First-principles data

When TiN(100) (Fm-3m) deposited on Cs₂S(100) (Pnma) is calculated with r2SCAN+rVV10, the minimum interfacial distance is 3.31 Å and the interface dipole Δ is 0.885 eV.